Relaxed structures from a DFT study of interstitial Li at the perfect basal screw dislocation in GaN (P63mc)

They can include metastable forms and reference structures, such as a clean host or a free molecule. Learned potentials proposed many of the starting structures, and made any amorphous part.

The defect in the dipole's cell (Ga288LiN288), relaxed in r2SCAN:
577
Lattice="16.6421 -15.5336 1.5917 16.5744 15.5336 -1.592 0 0 12.7345" pbc="T T T"
N 23.268 7.451 -0.693
Ga 10.372 8.07 -0.616
N 12.213 7.445 -0.47
Ga 21.432 8.1 -0.519
N 21.436 10.05 -0.496
Ga 12.221 10.661 -0.477
N 21.431 4.879 -0.415
Ga 12.222 5.496 -0.415
N 17.739 7.461 -0.409
Ga 15.899 8.093 -0.398
N 15.902 10.042 -0.398
Ga 17.741 10.683 -0.396
Ga 21.413 2.933 -0.253
N 15.906 4.865 -0.315
Ga 17.739 5.514 -0.326
N 17.737 12.633 -0.32
Ga 15.9 13.267 -0.292
N 12.205 2.262 -0.185
N 17.724 2.275 -0.143
Ga 15.889 2.917 -0.149
N 15.925 -0.32 0.134
Ga 17.745 0.331 0.113
N 21.49 -0.337 0.176
Ga 12.238 0.318 0.179
N 3.86 2.277 0.209
Ga 29.745 2.912 0.196
N 17.767 -2.905 0.322
Ga 15.923 -2.27 0.298
N 12.244 -2.918 0.387
N 10.429 -0.323 0.376
Ga 23.325 0.402 0.395
N 26.006 2.242 0.352
Ga 10.411 -2.267 0.53
Ga 21.448 -2.322 0.472
Ga 7.61 2.902 0.562
N 7.613 4.854 0.615
Ga 26.058 5.5 0.624
N 10.403 -5.496 0.65
Ga 23.314 -4.872 0.676
N 23.306 -2.912 0.658
Ga 6.701 -4.843 0.935
Ga 24.202 8.091 0.879
N 27.023 -5.512 0.959
N 6.69 -2.89 0.963
Ga 24.235 2.933 1.017
N 24.223 4.869 0.972
Ga 9.445 5.484 0.97
N 9.434 7.437 0.96
Ga 27.049 -2.275 1.094
N 20.501 7.464 1.086
Ga 13.138 8.083 1.13
N 13.143 10.031 1.12
Ga 20.505 10.685 1.112
N 28.871 -2.925 1.217
Ga 4.855 -2.267 1.175
N 27.047 -0.331 1.238
N 9.393 2.249 1.244
N 13.149 4.858 1.2
Ga 20.501 5.518 1.179
N 14.978 7.452 1.194
Ga 18.662 8.099 1.176
N 18.665 10.048 1.187
Ga 14.98 10.675 1.197
Ga 6.645 0.352 1.318
N 18.667 4.87 1.268
Ga 14.983 5.503 1.264
N 14.981 12.624 1.285
Ga 18.66 13.27 1.28
N 4.838 -0.317 1.392
Ga 28.858 0.317 1.423
N 20.474 2.262 1.368
Ga 13.134 2.911 1.397
Ga 18.649 2.921 1.425
N 32.538 -0.318 1.462
Ga 1.15 0.329 1.484
N 14.969 2.269 1.457
N 15.002 -13.264 1.726
N 18.696 -0.321 1.718
Ga 14.996 0.322 1.708
Ga 20.522 0.329 1.726
Ga 18.68 -12.612 1.754
N 13.175 -0.323 1.786
N 28.816 2.261 1.779
Ga 4.795 2.925 1.841
N 18.697 -10.661 1.913
Ga 15.014 -10.032 1.921
N 15.006 -2.911 1.904
Ga 18.679 -2.27 1.91
Ga 26.992 2.908 1.943
N 13.179 -10.675 1.985
Ga 20.534 -10.024 2.001
N 15.006 -8.081 1.992
Ga 18.69 -7.446 2.009
N 18.692 -5.493 1.999
Ga 15.004 -4.86 1.992
N 20.516 -2.918 2.033
Ga 13.166 -2.272 1.952
Ga 9.444 0.32 1.959
N 6.59 2.244 2.027
N 20.532 -8.073 2.098
Ga 13.166 -7.447 2.059
N 13.169 -5.499 2.073
Ga 20.532 -4.876 2.083
N 24.309 -0.319 2.062
N 9.465 -8.085 2.23
N 9.462 -2.904 2.163
N 26.996 4.851 2.175
Ga 6.664 5.485 2.198
Ga 24.24 -7.458 2.311
N 24.248 -5.502 2.285
Ga 9.471 -4.853 2.255
Ga 24.258 -2.265 2.265
N 7.633 -5.489 2.505
Ga 26.088 -4.867 2.533
Ga 7.64 -2.253 2.544
N 23.267 7.449 2.491
N 26.078 -2.914 2.629
N 10.39 4.85 2.601
Ga 23.27 5.499 2.576
Ga 10.369 8.078 2.565
N 23.198 2.234 2.733
N 12.21 7.448 2.713
Ga 21.431 8.098 2.663
N 21.436 10.048 2.687
Ga 12.215 10.665 2.705
N 3.923 -2.898 2.767
Ga 29.789 -2.274 2.836
N 7.688 -0.31 2.757
Ga 26.07 0.322 2.84
Ga 10.377 2.906 2.834
N 21.429 4.874 2.768
Ga 12.221 5.497 2.768
N 17.74 7.458 2.773
Ga 15.9 8.092 2.786
N 15.903 10.041 2.786
Ga 17.741 10.683 2.788
Ga 21.404 2.925 2.923
N 15.907 4.864 2.868
Ga 17.741 5.51 2.854
N 17.737 12.632 2.864
Ga 15.9 13.267 2.893
N 29.788 -0.325 3
Ga 3.902 0.341 3.033
N 12.205 2.262 2.998
N 17.726 2.272 3.037
Ga 15.892 2.915 3.033
N 2.078 -0.314 3.05
Ga 31.613 0.322 3.072
N 17.757 -13.258 3.323
Ga 15.926 -12.619 3.333
N 15.93 -0.319 3.314
Ga 17.757 0.328 3.286
N 21.449 -0.326 3.377
Ga 12.238 0.318 3.362
N 3.86 2.277 3.394
Ga 29.747 2.912 3.381
N 15.936 -10.669 3.499
Ga 17.772 -10.028 3.511
N 17.761 -2.907 3.506
Ga 15.922 -2.269 3.48
Ga 23.257 0.351 3.487
N 26.006 2.248 3.532
N 21.463 -10.656 3.594
Ga 12.254 -10.033 3.601
N 17.768 -8.077 3.594
Ga 15.928 -7.445 3.584
N 15.929 -5.495 3.585
Ga 17.765 -4.859 3.582
N 12.243 -2.918 3.57
Ga 21.464 -2.276 3.612
N 10.429 -0.323 3.559
N 12.239 -8.083 3.658
Ga 21.466 -7.451 3.705
N 21.471 -5.497 3.685
Ga 12.241 -4.864 3.67
Ga 10.41 -2.267 3.714
Ga 7.61 2.902 3.747
Ga 10.399 -7.446 3.809
N 10.402 -5.496 3.834
N 23.297 -2.902 3.833
N 7.614 4.854 3.799
Ga 26.053 5.495 3.807
N 23.303 -8.093 3.88
Ga 23.31 -4.859 3.852
N 27.016 -5.503 4.137
Ga 6.7 -4.843 4.119
N 6.69 -2.89 4.146
N 9.433 7.442 4.142
Ga 24.202 8.092 4.061
Ga 24.224 2.911 4.187
N 24.22 4.856 4.153
Ga 9.445 5.488 4.152
Ga 27.028 -2.271 4.264
N 20.501 7.463 4.269
Ga 13.137 8.085 4.312
N 13.14 10.034 4.301
Ga 20.505 10.684 4.295
N 28.857 -2.921 4.398
Ga 4.855 -2.267 4.359
N 27.044 -0.326 4.42
N 9.394 2.249 4.428
N 13.149 4.859 4.383
Ga 14.982 5.503 4.446
Ga 20.499 5.516 4.361
N 14.977 7.453 4.377
Ga 18.662 8.098 4.358
N 18.666 10.047 4.37
Ga 14.978 10.675 4.379
Ga 6.645 0.352 4.501
N 18.664 4.872 4.452
N 14.976 12.624 4.468
Ga 18.661 13.271 4.463
N 4.838 -0.316 4.576
N 32.539 -0.318 4.646
Ga 28.856 0.317 4.606
N 14.969 2.27 4.639
N 20.466 2.273 4.557
Ga 13.135 2.912 4.58
Ga 18.642 2.924 4.608
Ga 1.15 0.33 4.668
N 15.004 -13.263 4.911
Ga 18.679 -12.613 4.937
N 18.682 -0.32 4.906
Ga 14.998 0.322 4.888
Ga 20.499 0.341 4.912
N 13.176 -0.323 4.968
N 28.815 2.262 4.963
Ga 4.795 2.927 5.026
N 18.696 -10.662 5.097
Ga 15.014 -10.032 5.104
N 15.002 -2.911 5.085
Ga 13.164 -2.271 5.135
Ga 18.684 -2.27 5.086
Ga 9.444 0.32 5.142
Ga 26.99 2.911 5.124
N 13.18 -10.674 5.169
Ga 20.533 -10.026 5.184
N 15.006 -8.082 5.175
Ga 13.166 -7.447 5.243
Ga 18.692 -7.444 5.192
N 18.694 -5.492 5.181
Ga 15.003 -4.861 5.174
N 20.523 -2.908 5.19
N 24.303 -0.322 5.197
N 6.59 2.245 5.211
N 20.531 -8.076 5.281
N 13.168 -5.499 5.256
Ga 20.534 -4.863 5.255
N 9.463 -2.904 5.347
N 9.464 -8.087 5.414
Ga 9.471 -4.853 5.439
Ga 24.253 -2.264 5.434
N 26.995 4.853 5.358
Ga 6.665 5.488 5.381
Ga 24.239 -7.453 5.493
N 24.244 -5.494 5.466
N 7.634 -5.489 5.688
Ga 26.084 -4.861 5.714
Ga 7.64 -2.253 5.728
N 23.268 7.45 5.673
Ga 10.367 8.081 5.747
N 26.071 -2.909 5.812
N 10.389 4.851 5.784
Ga 23.27 5.501 5.753
Ga 21.431 8.099 5.845
N 3.923 -2.898 5.95
N 7.688 -0.31 5.94
N 23.194 2.247 5.912
N 12.208 7.449 5.897
N 21.436 10.049 5.87
Ga 12.213 10.666 5.887
Ga 29.781 -2.273 6.016
Ga 26.061 0.32 6.017
Ga 10.377 2.907 6.017
N 21.428 4.88 5.953
Ga 12.22 5.498 5.951
Ga 17.739 5.512 6.037
N 17.739 7.46 5.957
Ga 15.899 8.092 5.968
N 15.903 10.041 5.968
Ga 17.741 10.683 5.97
N 17.737 12.633 6.046
Ga 21.399 2.934 6.105
N 15.905 4.865 6.051
Ga 15.9 13.267 6.073
N 2.079 -0.313 6.234
N 29.787 -0.325 6.183
Ga 3.903 0.342 6.217
N 12.205 2.262 6.182
N 17.722 2.274 6.222
Ga 15.888 2.917 6.216
Ga 31.612 0.322 6.255
N 17.757 -13.258 6.508
Ga 15.926 -12.619 6.517
N 15.925 -0.319 6.5
Ga 12.238 0.318 6.545
Ga 17.747 0.33 6.468
N 21.44 -0.321 6.564
Ga 23.243 0.364 6.593
N 3.86 2.278 6.578
Ga 29.744 2.913 6.564
N 15.936 -10.669 6.683
Ga 17.772 -10.028 6.694
N 17.755 -2.908 6.681
Ga 15.917 -2.269 6.66
N 10.429 -0.323 6.743
N 26.003 2.249 6.713
N 21.464 -10.654 6.779
Ga 12.253 -10.032 6.784
N 12.239 -8.083 6.842
N 17.767 -8.078 6.776
Ga 15.926 -7.446 6.767
N 15.927 -5.495 6.768
Ga 17.762 -4.86 6.76
N 12.244 -2.918 6.755
Ga 21.462 -2.274 6.765
Ga 21.467 -7.452 6.884
N 21.471 -5.497 6.859
Ga 12.241 -4.864 6.854
Ga 10.411 -2.267 6.898
Ga 7.61 2.903 6.93
Ga 10.399 -7.446 6.991
N 10.403 -5.496 7.017
Ga 23.308 -4.851 7.034
N 23.292 -2.892 7.02
N 7.613 4.855 6.983
Ga 26.055 5.5 6.989
N 23.304 -8.089 7.064
Ga 24.202 8.091 7.245
N 27.013 -5.499 7.319
Ga 6.701 -4.843 7.302
N 6.691 -2.89 7.33
N 24.221 4.868 7.333
Ga 9.444 5.489 7.335
N 9.43 7.444 7.323
Ga 27.022 -2.27 7.444
Ga 24.23 2.93 7.353
Ga 4.855 -2.267 7.542
Ga 20.496 5.527 7.541
N 20.5 7.47 7.452
Ga 13.138 8.085 7.494
Ga 18.661 8.102 7.541
N 13.143 10.033 7.481
Ga 20.506 10.684 7.479
N 28.853 -2.92 7.581
N 27.042 -0.325 7.6
N 9.394 2.249 7.611
N 13.149 4.859 7.566
N 18.663 4.875 7.635
Ga 14.982 5.504 7.63
N 14.978 7.453 7.56
N 18.665 10.05 7.554
Ga 14.98 10.675 7.561
N 14.98 12.625 7.649
Ga 18.661 13.271 7.646
Ga 6.645 0.353 7.684
N 20.463 2.275 7.744
N 4.838 -0.316 7.759
N 32.538 -0.317 7.829
Ga 28.855 0.318 7.788
N 14.968 2.27 7.824
Ga 13.134 2.912 7.764
Ga 18.636 2.928 7.791
Ga 1.15 0.33 7.851
N 15.002 -13.263 8.094
Ga 18.68 -12.611 8.121
N 18.678 -0.32 8.094
Ga 14.993 0.323 8.073
Ga 20.487 0.343 8.091
N 28.811 2.262 8.147
N 13.173 -0.323 8.152
Ga 4.795 2.928 8.209
N 18.697 -10.659 8.281
Ga 15.014 -10.032 8.289
N 15.006 -2.91 8.272
N 20.494 -2.93 8.328
Ga 13.166 -2.272 8.32
Ga 18.66 -2.271 8.261
Ga 9.444 0.32 8.326
Ga 26.985 2.909 8.309
N 13.179 -10.674 8.353
Ga 20.534 -10.021 8.369
N 15.006 -8.081 8.36
Ga 13.165 -7.447 8.427
Ga 18.687 -7.448 8.375
N 13.169 -5.499 8.44
N 18.685 -5.496 8.364
Ga 15.004 -4.861 8.359
Ga 20.523 -4.89 8.423
N 24.315 -0.307 8.353
N 6.59 2.245 8.395
N 20.532 -8.068 8.465
N 9.463 -2.904 8.531
N 26.993 4.852 8.543
N 9.465 -8.085 8.598
Ga 9.471 -4.853 8.622
Ga 24.243 -2.247 8.624
Ga 6.664 5.49 8.563
Ga 24.236 -7.446 8.677
N 24.239 -5.483 8.654
N 7.633 -5.489 8.872
Ga 26.083 -4.858 8.897
Ga 7.64 -2.253 8.912
Ga 23.273 5.499 8.941
N 23.268 7.449 8.858
Ga 10.371 8.075 8.926
N 26.063 -2.903 9
N 10.39 4.852 8.967
Ga 21.432 8.099 9.03
N 3.923 -2.898 9.133
N 7.688 -0.31 9.124
N 23.19 2.316 9.08
N 21.423 4.899 9.135
Ga 12.222 5.497 9.135
N 12.211 7.447 9.079
N 17.74 7.462 9.141
N 21.436 10.049 9.054
Ga 12.221 10.664 9.068
Ga 29.788 -2.272 9.194
Ga 26.069 0.322 9.201
Ga 10.377 2.907 9.2
N 15.906 4.866 9.235
Ga 17.738 5.515 9.221
Ga 15.899 8.093 9.152
N 15.902 10.042 9.152
Ga 17.741 10.684 9.154
N 17.737 12.633 9.23
Ga 21.38 2.967 9.284
Ga 15.9 13.267 9.257
N 2.078 -0.313 9.417
N 29.786 -0.324 9.365
Ga 3.903 0.342 9.4
Ga 31.611 0.323 9.438
N 12.205 2.263 9.366
N 17.722 2.277 9.408
Ga 15.887 2.918 9.401
Ga 23.213 0.474 9.628
N 17.757 -13.257 9.691
Ga 15.926 -12.619 9.7
N 15.922 -0.32 9.683
Ga 12.238 0.318 9.729
Ga 17.739 0.334 9.654
Ga 29.744 2.912 9.747
Ga 15.921 -2.27 9.849
N 21.456 -0.342 9.774
N 3.861 2.278 9.76
N 15.936 -10.669 9.867
Ga 17.772 -10.028 9.879
Ga 17.766 -4.858 9.949
N 12.245 -2.917 9.938
N 17.767 -2.904 9.874
Ga 21.393 -2.369 9.89
N 10.429 -0.323 9.927
N 25.996 2.243 9.901
N 21.464 -10.653 9.962
Ga 12.252 -10.033 9.969
N 12.238 -8.084 10.026
N 17.768 -8.077 9.962
Ga 15.927 -7.444 9.951
N 15.93 -5.493 9.953
N 21.468 -5.477 10.047
Ga 12.241 -4.864 10.038
Ga 21.466 -7.442 10.071
Ga 10.411 -2.266 10.081
Ga 7.61 2.904 10.113
N 23.302 -8.086 10.245
Ga 10.398 -7.446 10.176
N 10.403 -5.496 10.201
Ga 23.31 -4.84 10.224
N 23.279 -2.853 10.228
N 7.614 4.856 10.165
Ga 26.053 5.495 10.175
Ga 24.202 8.092 10.429
N 27.022 -5.506 10.494
Ga 6.701 -4.843 10.486
N 6.69 -2.89 10.514
N 24.219 4.858 10.524
Ga 9.445 5.488 10.519
N 9.434 7.444 10.507
Ga 27.046 -2.273 10.618
Ga 24.226 2.912 10.58
N 20.5 7.47 10.639
Ga 4.855 -2.267 10.725
Ga 20.498 5.527 10.735
N 14.979 7.453 10.744
Ga 13.138 8.083 10.679
Ga 18.66 8.101 10.726
N 13.142 10.032 10.667
N 18.664 10.049 10.737
Ga 14.98 10.675 10.746
Ga 20.505 10.684 10.663
N 28.869 -2.922 10.76
N 27.038 -0.331 10.784
N 9.393 2.25 10.794
N 13.149 4.858 10.75
N 18.663 4.88 10.82
Ga 14.983 5.504 10.814
N 14.981 12.624 10.834
Ga 18.66 13.27 10.83
N 4.838 -0.316 10.943
Ga 6.645 0.353 10.868
N 20.467 2.295 10.922
Ga 13.134 2.911 10.948
N 32.538 -0.317 11.012
Ga 1.15 0.33 11.035
Ga 28.854 0.317 10.973
N 14.969 2.27 11.009
Ga 18.633 2.938 10.978
N 15.002 -13.263 11.277
Ga 18.68 -12.612 11.305
N 13.174 -0.323 11.336
N 18.671 -0.315 11.274
Ga 14.995 0.323 11.259
Ga 20.453 0.389 11.282
N 28.812 2.261 11.329
Li 22.507 -1.005 11.367
Ga 4.795 2.927 11.392
N 13.178 -10.675 11.537
N 18.697 -10.66 11.464
Ga 15.014 -10.032 11.472
N 15.006 -8.081 11.543
N 18.695 -5.488 11.55
Ga 15.004 -4.86 11.543
N 15.006 -2.91 11.456
Ga 13.166 -2.272 11.504
Ga 18.683 -2.267 11.46
Ga 9.444 0.32 11.51
Ga 26.987 2.905 11.496
Ga 20.534 -10.021 11.551
N 20.533 -8.068 11.647
Ga 13.165 -7.447 11.61
Ga 18.691 -7.443 11.56
N 13.169 -5.499 11.624
Ga 20.533 -4.867 11.629
N 20.534 -2.897 11.562
N 6.59 2.245 11.577
N 9.463 -2.904 11.714
N 24.303 -0.364 11.666
N 26.994 4.849 11.727
Ga 6.664 5.488 11.747
N 9.464 -8.088 11.782
N 24.25 -5.488 11.831
Ga 9.471 -4.853 11.806
Ga 24.239 -7.452 11.857
Ga 24.361 -2.329 11.859
N 7.634 -5.489 12.056
Ga 26.107 -4.893 12.084
Ga 7.64 -2.253 12.095
Ga 23.272 5.502 12.125
N 26.138 -2.945 12.185
N 10.39 4.851 12.15
N 3.923 -2.898 12.317
N 7.687 -0.31 12.307
N 23.209 2.243 12.3
Ga 29.788 -2.274 12.382
Ga 26.066 0.304 12.39
Ga 10.377 2.906 12.384
N 29.786 -0.325 12.548
N 2.078 -0.313 12.601
Ga 3.902 0.341 12.584
Ga 31.612 0.322 12.622
N 17.757 -13.258 12.874
Ga 15.926 -12.619 12.883
N 15.937 -10.669 13.05
N 21.463 -10.654 13.145
Ga 17.772 -10.027 13.061
N 17.769 -8.076 13.144
Ga 15.928 -7.445 13.135
N 15.931 -5.494 13.136
Ga 17.767 -4.858 13.134
Ga 12.252 -10.034 13.152
N 12.238 -8.084 13.209
N 21.469 -5.49 13.236
Ga 12.241 -4.864 13.221
Ga 21.465 -7.449 13.256
N 23.304 -8.088 13.428
Ga 10.399 -7.446 13.359
